First-principles data

ordered Ba0.25Ca0.75O3 (space group No. 5) by r2SCAN => Ba-site bond length averaged over the 6 nearest neighbours 2.696 Å
BaO8Sb2Sn (space group No. 12) by r2SCAN => Ba-site bond length averaged over the 6 nearest neighbours 2.791 Å